DFT results

Compound; Space group; Functional; K_0 [GPa]; experiment
Hf2Co3Sn2; R3m; r²SCAN; 147; -
Ti5TaFe4; P4/mmm; r²SCAN; 192; -
SbF3; Pnma; r²SCAN+rVV10; 22; -
LaCu4In; F-43m; r²SCAN; 100; -
Na5LuMo4O16; I4_1/a; r²SCAN; 58; -
Ba5SnTe6; C2/m; r²SCAN+rVV10; 34; -
monoclinic vaterite (CaCO3); C2/c; r²SCAN; 72; CaCO3 (calcite, R-3c): bulk modulus = 76.8 GPa (isotropic polycrystalline average)
Ag2GaS3; Imm2; r²SCAN; 64; -
LaMnSi; P4/nmm; r²SCAN; 61; -
CoCu2; Cmcm; r²SCAN; 166; -
Zn2Sn; Cmcm; r²SCAN; 68; -
BaPdInGa; R3m; r²SCAN; 51; -